{"compound": "Ba₂BiS₅Sn", "space_group": "Cmc2₁", "method": "r²SCAN+rVV10", "mean Bader charge (Ba) [e]": 1.51, "mean Bader charge (Bi) [e]": 1.26, "mean Bader charge (Sn) [e]": 1.27, "mean Bader charge (S) [e]": -1.11}